{"formula": "Si vacancy near the interface of a HfO2/SiO2 bilayer on Si0.75Ge0.25(001) strained to match Si", "case": "Si0.75Ge0.25 side of interface 4, 1.6 Å in, lower Si0.75Ge0.25 (001) face against SiO2, 4 Si first neighbours", "xc": "DFT-HSE06", "remark": "one site in one model; one charge is only metastable; the defect moves or rebonds away from this site; includes a wider rearrangement of the stack; this method missed its lab check", "transition level above valence band of Si0.75Ge0.25 (+2/+1) [eV]": -0.22, "transition level below conduction band of Si0.75Ge0.25 (+2/+1) [eV]": 1.13, "transition level above valence band of amorphous HfO2 (+2/+1) [eV]": 3.28, "transition level below conduction band of amorphous HfO2 (+2/+1) [eV]": 2.27, "transition level above valence band of amorphous SiO2 (+2/+1) [eV]": 3.85, "transition level below conduction band of amorphous SiO2 (+2/+1) [eV]": 3.62}
{"formula": "single silicon vacancy near the boundary between SiO2 and (110) Si0.75Ge0.25 epitaxially strained to Si", "case": "8.7 Å into Si0.75Ge0.25 from interface 1, local environment 3 Ge + 1 Si", "xc": "HISS", "remark": "one site in one model; one charge is only metastable; not converged with the cell's size; the same calculation in HSE06 missed its lab check", "transition level above valence band of Si0.75Ge0.25 (+2/+1) [eV]": -0.17}